At the r2SCAN meta-GGA level, the 119Sn Mössbauer effect in monoclinic Ti₂Mo₄Sn₃C₃ (C2/c) shows a mean isomer shift against CaSnO3 or SnO2 of 1.94 mm/s.
At the r2SCAN+rVV10 level, the 119Sn Mössbauer effect in monoclinic Sn₃S₄ (C2/m) shows a mean isomer shift against CaSnO3 or SnO2 of 2.68 mm/s.
At the r2SCAN meta-GGA level, the 119Sn Mössbauer spectrum of Sr2Cu3AuSn4 (P-4m2) shows a mean isomer shift against CaSnO3 or SnO2 of 1.95 mm/s.
According to r2SCAN+rVV10, the 119Sn Mössbauer effect in monoclinic Ba₃Sn₂N₂ (P2₁/m) has a mean isomer shift against CaSnO3 or SnO2 of 2.02 mm/s.
According to r2SCAN+rVV10, the 119Sn Mössbauer effect in trigonal CsKSn₂Bi₂ (P3m1) has a mean isomer shift against CaSnO3 or SnO2 of 2.48 mm/s.
At the r2SCAN meta-GGA level, the 119Sn Mössbauer effect in tetragonal Sn₈Bi (I4/mmm) shows a mean isomer shift against CaSnO3 or SnO2 of 2.90 mm/s.
At the r2SCAN meta-GGA level, the 119Sn Mössbauer effect in tetragonal NbNi₁₅Sn₄ (P4/mmm) shows a mean isomer shift against CaSnO3 or SnO2 of 1.38 mm/s.
According to r2SCAN meta-GGA, the 119Sn Mössbauer effect in monoclinic BaPt₂Sn₂ (P2₁/m) has a mean isomer shift against CaSnO3 or SnO2 of 1.83 mm/s.
According to r2SCAN meta-GGA, the 119Sn Mössbauer spectrum of Ba2AuSn2 (C2/m) has a mean isomer shift against CaSnO3 or SnO2 of 2.01 mm/s.
According to r2SCAN+rVV10, the 119Sn Mössbauer spectrum of LiSn2As3 (Cc) has a mean isomer shift against CaSnO3 or SnO2 of 1.80 mm/s.
According to r2SCAN meta-GGA, the 119Sn Mössbauer effect in tetragonal Ca₂NiSn₈ (P4/mmm) has a mean isomer shift against CaSnO3 or SnO2 of 2.50 mm/s.
According to r2SCAN meta-GGA, the 119Sn Mössbauer effect in monoclinic Sc₃Ni₂Sn₄ (C2/m) has a mean isomer shift against CaSnO3 or SnO2 of 1.83 mm/s.